Calculated properties

| formula | space group | system | method | remark | result |
|---|---|---|---|---|---|
| Ca4Mg3CoS8 | Fmm2 | - | PET-OMat-S (machine-learned potential) | - | mean atomic volume 21.0 Å³/atom |
| CoPdNi2 (100) | I-4m2 | 5.4 Å film | PBEsol+DMFT | - | maximum long-time d-shell magnetic moment in the paramagnetic phase 1.852 μB; max. d-shell μ_inst 1.956 μB |
| monoclinic FeAsO4 | - | Ni(Fe), 1 in 8 | HSE06 | not the ground state | calculated electronic gap between occupied and empty levels 1.901 eV; largest on-site spin moment 4.101 μB |
| In2Ga3Al2Sb7 | Imm2 | - | HSE06 | - | calculated widest band gap in the vicinity of the Fermi level 0.801 eV; calculated electronic gap between occupied and empty levels 0.801 eV |
| GaBN2 | P3m1 | (11-20) surface, 8.6 Å film | mTASK | - | calculated minimum direct energy gap 3.296 eV |
| GaAlNP | P-4m2 | - | r²SCAN+rVV10+SOC | - | mean density of states in a window of roughly ±0.4 eV centred on E_F 0.079 states/eV per atom |
| AgCuFe2O4 | P-6m2 | neutral Cu(Fe), 32-atom cell, from the pure elements | PBEsol | doubtful: it relaxed to a cell whose proportions differ from the given one's by over 8% | formation energy 1.80 eV |
| Mg5Au6Ga | C2/m | neutral Ga(Mg) (next to 8 Au, 2 Ga and 4 Mg), 24-atom cell | revTPSS | doubtful | mean density of states in a window of roughly ±0.4 eV centred on E_F 0.329 states/eV per atom |